Q: What does r2SCAN-D4/SMD//B3LYP-D4 with 12 explicit outer waters give for the aqueous half-reaction [Ce(H2O)9]⁴⁺ + e⁻ ⇌ [Ce(H2O)8]³⁺ + H2O (remark: the method's mean absolute error on like measurements is 0.30 V; Ce's f orbital was held fixed, which can move it by several kJ/mol)?
A: The standard reduction potential vs SHE is 1.16 V.

Q: What does optB88-vdW//rev-vdW-DF2 give for the loss of one CH3CH(CH2)CH3 ligand from Ta(CH3CH(CH2)CH3)F4* to form TaF4* and CH3CH(CH2)CH3* on aluminum-terminated Al3Ta(110) (remark: this method puts whole depositions too far uphill)?
A: The reaction energy (each species adsorbed separately) is -0.15 eV.

Q: What does DD-r2SCAN give for an O vacancy in monoclinic zirconium(IV) oxide [P2_1/c] (O sublattice position coordinated by 3 Zr atoms, mean separation 2.09 Å, total spin magnetization 0 μB (charge state +2), 1 μB (charge state +1)) (remark: the host also self-traps holes; such barriers missed their lab check, and real ones can be far lower)?
A: The classical capture barrier from the configuration-coordinate curves (hole capture at charge +1) is 2.00 eV and the Marcus capture barrier (hole capture at charge +1) is 1.73 eV.

Q: What does HSE06 ΔSCF give for an O atom (bonded to 2 Si at 1.64 Å with an angle of 133°; 2.3 Å from the defect's centre; 0.4 Å into the amorphous SiO2 from the interface) at a regular Si-Si bond (charge 0; 1.4 Å into the Si0.75Ge0.25 from the interface) in a stack of SiO2/Si0.75Ge0.25(001) strained to Si (remark: atoms' shifts narrowly missed their lab check; one small model of the interface; the alloy is an ordered stand-in; atoms move off their sites)?
A: The core-level O 1s binding-energy shift (relative to the mean line inside the amorphous SiO2 without the defect) is -0.95 eV.